Simulation summary

Crystal & Space group & System & Theory & Remark & Result \\
\hline
interstitial H near the interface of amorphous HfO2 on amorphous In2O3 & - & 2.3 Å into the amorphous In2O3 from interface 1, bonded to 1 O at charge +1, bonded to 2 In at charge -1 & HISS & one site in one model; one charge is only metastable; includes a wider rearrangement of the stack; its depth differs with its charge; the same calculation in HSE06 missed its lab check & transition level above valence band of amorphous In2O3 (+1/-1) 4.15 eV \\
RuTi & Pm-3m, No. 221 & dissolved Ni, chemical-potential range limited by precipitation of the pure elements or by vacancies forming spontaneously, without other compounds as competing phases & optB86b-vdW on r²SCAN geometries & the same calculation in r2SCAN missed its lab check; this route is in doubt & equilibrium activation energy of diffusion by Ru vacancies, from its most stable site (Ru-rich) 6.94 eV; equilibrium activation energy of diffusion by Ti vacancies, from its most stable site (Ru-rich) 4.76 eV; equilibrium activation energy of diffusion by Ru vacancies, from its most stable site (Ti-rich) 4.91 eV; equilibrium activation energy of diffusion by Ti vacancies, from its most stable site (Ti-rich) 8.85 eV \\
amorphous GaZnO_x (Ga/Zn = 1/1) & - & O atom (neighbours Ga at 1.89 Å (which has 4 O), Ga at 1.90 Å (4 O), Ga at 1.99 Å (4 O), Zn at 2.48 Å (4 O); 2.62 Å from the defect) at an O vacancy (charge +2; the missing O was bonded to 1 Ga and 3 Zn; nearest metals Ga at 2.2 Å, Zn at 2.7 Å, Zn at 2.8 Å, Zn at 2.8 Å and Zn at 3.1 Å), broadening = 1 eV, energy calibrated to expt. ZnO peak & LAK with a full core hole on r²SCAN geometries & such values missed their lab check; a learned potential made the glass; includes a lasting rearrangement of the glass & onset of the O K-edge absorption (where the cross-section reaches 0.25 Mb) 533.15 eV; centroid of the O K-edge absorption (over 528 to 548 eV) 538.24 eV; peak energy of the O K-edge absorption (the only peak) 534.7 eV \\
short-circuited RuO2(100)/Hf0.5Zr0.5O2(001)/RuO2(100) capacitor with a polar Pca2_1 film and O-terminated electrodes & - & 8 cation planes thick, ordered alloy, rutile RuO2 strained to fit the film, abrupt single-domain model, polarization counted from cubic fluorite, polarized from bottom to top, with one O moved from the film's outermost layer into the electrode at the top interface, one per 79 Å², neutral cell & r²SCAN+rVV10 & not checked against measurements; the film became distorted at an interface & distance from the emptied site to the nearest Zr (after relaxation) 2.09 Å; distance from the emptied site to the nearest Ru (after relaxation) 2.46 Å \\
Co(CH2CHCH2)(CO)3* → Co(CH2CHCH2)(CO)2* + CO* step on a mixed Co/Si-terminated CoSi(100) slab carrying 2.6 co-adsorbed CH2CHCH2 per nm² & - & 1.56 nm² of surface per periodic cell & RPBE//rev-vdW-DF2 & the barrier may be too high, as the path starts above the reactants' lowest state; any barrier to entering the layer is left out & energy of the transition state relative to the gas-phase reactant 1.88 eV \\
freestanding Hf0.5Zr0.5O2 membrane with (101) faces and 6 cation layers, derived from the tetragonal P42/nmc polymorph & - & indexed on a 3.6 × 3.6 × 5.2 Å cell, Hf and Zr in alternate planes, bare, 2 Lu for Hf and 1 O vacancy per 45 Å² cell, dopants in the outermost cation layer & r²SCAN+rVV10 & not checked against measurements; the doped film is only metastable; the k-mesh can miss a band edge; 4f levels left out & ionisation energy (face near the dopants) 6.68 eV; ionisation energy (far face) 7.00 eV; electron affinity (face near the dopants) 2.42 eV; electron affinity (far face) 2.74 eV; calculated band gap (counting any surface states) 4.26 eV \\
fcc gold & - & interstitial carbon diffusion, path: the lowest for long-range travel & DFT (PBEsol) & this method missed its lab check & migration volume (positive if pressure raises the barrier) -0.6 Å³; slope of the migration barrier with tensile biaxial strain in the (111) plane (minimum over orientations) -84 meV/%; slope of the migration barrier with tensile biaxial strain in the (111) plane (maximum over orientations) 33 meV/%; slope of the migration barrier with tensile strain under uniaxial stress along [100] 0 meV/% \\
Ca/W co-doped tetragonal HfO2 (P42/nmc) with 6.25% Ca and 6.25% W on the cation sites & - & fully relaxed, single Hf28Ca2W2O64 SQS & r²SCAN+rVV10 & the tetragonal cell is distorted, and is tetragonal only on average & mean Bader charge of Ca 1.59 e; mean Bader charge of Hf 2.74 e; mean Bader charge of W 3.14 e; mean Bader charge of O -1.35 e \\
AlH(CH3)2 adsorbed on Al/Co-terminated CoAl(110) precovered with 6.6 Cl per nm² & - & 0.91 nm² cell & rev-vdW-DF2 & - & shortest bond from adsorbate Al to surface Co 2.74 Å; shortest bond from adsorbate Al to surface Al 3.12 Å; shortest bond from adsorbate H to surface Co 1.54 Å; Al-C bond length within the adsorbate 1.97 Å; Al-H bond length within the adsorbate 1.86 Å \\
otherwise pristine 2×1-reconstructed silicon (001) surface & - & band of the rock of SiH2 bonded to two Ge (one mode per cell) at the reacting site before the step SiH2* → SiH* + H* (bridging neighbouring atoms of two dimers in one row (Ge and Ge)), cell covering 2.4 square nanometres & rev-vdW-DF2 & - & harmonic wavenumber 377 cm-1 \\
α-cristobalite SiO2(101) with 4.9 single silanols per nm² & - & N atom (in C6H18HfN3; bonded to 2 C and Hf; one of 3 alike) of the adsorbed product of the step O-H* + HfCp(NMe2)3 → O-Hf(NMe2)3* + CpH, coverage 0.61 per nm² & r²SCAN ΔSCF on r²SCAN+rVV10 geometries & not checked against measurements; the product may have lower forms & core-level N 1s binding-energy shift (relative to N bonded to 2 C and Hf in gaseous HfCp(NMe2)3, a mean over 3 such atoms) 0.25 eV; initial-state part of the N 1s shift (relative to N bonded to 2 C and Hf in gaseous HfCp(NMe2)3, a mean over 3 such atoms) 0.64 eV; final-state (screening) part of the N 1s shift (relative to N bonded to 2 C and Hf in gaseous HfCp(NMe2)3, a mean over 3 such atoms) -0.39 eV \\
GaAs (F-43m) at 6.25% Ca occupancy of the Ga site (1.4×10²¹ Ca atoms per cm³) & - & periodically repeated neutral dopants, lattice constants fixed at the undoped r2SCAN values, no SOC & LAK on r²SCAN geometries & not checked against measurements & spectral weight kept by the unfolded band (at the Fermi surface) 60 %; share of the band on Ca (at the Fermi surface) 5.5 %; share of the band on the replaced atom before doping (at the Fermi surface) 1.8 % \\
tetragonal barium titanate & P4mm, No. 99 & silicon incorporated on the oxygen sublattice (SiO), lattice site of multiplicity 1 and Wyckoff letter b, bonded to 2 Ti, bond lengths averaging 2.05 Å & DFT (r2SCAN) & the perfect host is probably unstable at 0 K & Bader charge of the Si atom (defect charge +6) 3.25 e \\
HfO2/SiO2/Si(001) & - & Si atom (bonded to 3 O at 1.60 to 1.80 Å and 1 Hf at 3.02 Å; 1.2 Å from the defect's centre; 0.3 Å into the amorphous HfO2 from the SiO2/HfO2 interface nearest the channel's upper face) at an O vacancy (charge 0; 0.1 Å into the amorphous SiO2 from the SiO2/HfO2 interface nearest the channel's upper face) in a stack & PBEsol ΔSCF on HSE06 geometries & atoms' shifts narrowly missed their lab check; one small model of the interface; a final state kept from drawing electrons into an empty level; the frozen core made Si's shifts 12% too large in test molecules & core-level Si 2p binding-energy shift (relative to the same atom without the defect) -0.90 eV; initial-state part of the Si 2p shift (relative to the same atom without the defect) -0.33 eV; final-state (screening) part of the Si 2p shift (relative to the same atom without the defect) -0.57 eV \\
clean Cu2O(111) slab & - & reaction Cu* + ZrCl4(g) → [1 Zr in Cu's place, with 3 Cl adsorbed]* + CuCl(g) at a top Cu atom (originally bonded to 1 O), simulation cell with a 1.24 nm² cross-section parallel to the surface & HSE06-D3(BJ)//r²SCAN+rVV10 & not checked against measurements; a state may be metastable & reaction energy of the conversion -2.16 eV \\
hydroxylated (-111) surface of monoclinic HfO2 with 2.3 terminal and 2.3 bridging OH groups per nm² & - & surface Hf atom (bonded to H and 6 O; 2.1 Å below the adsorbate-free surface's top heavy atom) beside intact adsorbed AlHMe2, adsorbate coverage of 0.76 per nm² & HSE06 ΔSCF on r²SCAN+rVV10 geometries & its lab check passed, but had no case like this; a bond of the surface opens; less sure for a transition metal in a compound & core-level Hf 4f7/2 binding-energy shift (relative to the substrate's own line) 0.00 eV \\